Calculated properties

Within HSE06 on r2SCAN geometries, an In atom (neighbours O at 2.09, 2.10, 2.10, 2.14 and 2.23 Å; nearest metal Zn at 2.93 Å; 3.35 Å from the defect) at interstitial H (charge 0; as H on metal; nearest metals Zn at 1.8 Å, Ga at 3.1 Å, Zn at 3.2 Å, In at 3.2 Å and In at 3.3 Å) in a-InGaZnO$_4$ (low density, 5.24 g/cc) (remark: a learned potential made the glass; this form is never the stable one in HSE06) is found to have a net s spin on the atom (in its PAW sphere) of -0.001 electrons, a net p spin on the atom (in its PAW sphere) of -0.001 electrons and a net d spin on the atom (in its PAW sphere) of 0.000 electrons.